Computed values

With HSE06, we obtain for Lu on Hf's site next to W on Hf's site in monoclinic HfO2 [P21/c] (charge -1, spin 1, about C1 symmetry, nucleus: Lu with 7 O at 2.15 to 2.35 Å, part of the defect, 3.3 Å from the atom with the most spin) (remark: the isotropic part lacks core polarization) a principal hyperfine value of Lu-175, smallest in magnitude of 10.4 MHz, a principal ¹⁷⁵Lu hyperfine value (middle in size) of 11.0 MHz and a principal ¹⁷⁵Lu hyperfine value (largest in size) of 12.5 MHz.